Simulation summary

Task: estimate the MACE-MPA-0 (machine-learned potential) result for orthorhombic MgHgTe2 (Amm2, no. 38).
Answer: Debye temperature from elastic constants 134.8 K

Task: estimate the GGA-PBEsol result for orthorhombic Cs2CdTe2 (Ibam, no. 72).
Answer: Debye temperature from elastic constants 102.5 K

Q: What does PET-OMAD-S (machine-learned potential) give for In4N3P (Cm)?
A: The Debye temperature from elastic constants is 326.2 K.

Task: estimate the GAM result for hexagonal KInSi (P-6m2, no. 187).
Answer: Debye temperature from elastic constants 243.1 K

Task: estimate the GGA-PBEsol result for Na3As-type Li3P.
Answer: Debye temperature from elastic constants 659.7 K

Q: What does GFN1-xTB (tight binding) give for Al4NP3 (Amm2)?
A: The Debye temperature from elastic constants is 479.5 K.

Task: estimate the GGA-PBEsol result for trigonal K3F2Cl (P-3m1, no. 164).
Answer: Debye temperature from elastic constants 289.9 K

Q: What does GGA-PBEsol give for monoclinic SrH2PbO2Br2 (Cm, no. 8)?
A: The Debye temperature from elastic constants is 190.2 K.

Task: estimate the GGA-PBEsol result for orthorhombic NiAsS (Pmn2_1, no. 31).
Answer: Debye temperature from elastic constants 413.2 K

Task: estimate the r²SCAN result for monoclinic Cd2AgInS4 (Cm, no. 8).
Answer: Debye temperature from elastic constants 207.9 K

Task: estimate the GGA-PBEsol result for tetragonal InGa4PSb4 (I-4, no. 82).
Answer: Debye temperature from elastic constants 262.2 K

Q: What does BEEF-vdW give for tetragonal ScRh2Cu (P4/mmm, no. 123)?
A: The Debye temperature from elastic constants is 332.7 K.

Q: What does GGA-PBEsol give for tetragonal AgZn2AlTe4 (I-42m, no. 121)?
A: The Debye temperature from elastic constants is 209.7 K.

Q: What does GGA-PBEsol give for hexagonal TiGe2C3 (P6_3mc, no. 186)?
A: The Debye temperature from elastic constants is 593.3 K.

Q: What does GGA-PBEsol give for HfTiMoCu (P4mm)?
A: The Debye temperature from elastic constants is 306.0 K.

Q: What does GGA-PBEsol give for tetragonal AcAgOSe (P4/nmm, no. 129)?
A: The Debye temperature from elastic constants is 247.0 K.

Q: What does GGA-PBEsol give for tetragonal CuY3N2S2 (P-4m2, no. 115)?
A: The Debye temperature from elastic constants is 180.6 K.

Q: What does GGA-PBEsol give for Ir2Hg5 (C2/m)?
A: The Debye temperature from elastic constants is 151.9 K.

Q: What does SevenNet-0+D3(BJ) (machine-learned potential) give for triclinic Mg2Cd2Se2TeS (P1, no. 1)?
A: The Debye temperature from elastic constants is 187.0 K.

Q: What does MACE-MPA-0+D3(BJ) (machine-learned potential) give for monoclinic BaSrC2O6 (P2_1/m, no. 11)?
A: The Debye temperature from elastic constants is 329.9 K.

Q: What does GGA-PBEsol give for orthorhombic Mg5CdTe3Se3 (Pmm2, no. 25)?
A: The Debye temperature from elastic constants is 301.3 K.

Task: estimate the GGA-PBEsol result for rhombohedral Li4AgI5 (R3m, no. 160).
Answer: Debye temperature from elastic constants 118.1 K

Q: What does LDA give for tetragonal K2ZnSiTe4 (I-42m, no. 121)?
A: The Debye temperature from elastic constants is 189.9 K.

Task: estimate the GGA-PBEsol result for LiBa2CuAs2 (P-6m2).
Answer: Debye temperature from elastic constants 276.9 K